Ba$_{3}$Be$_{3}$AsP$_{2}$H$_{3}$ (R3)
functional: vdW-DF-cx
remark: doubtful: it includes the strain energy of another functional's geometry
mixing energy relative to BaBePH and BaBeAsH in the P3m1 structure: -0.007 meV per atom